DFT results

At the PW91 level, the (100) surface of WRuO4 (Cmmm) (10.2 Å film) shows a theoretical VBM–CBM gap of 0.00 eV.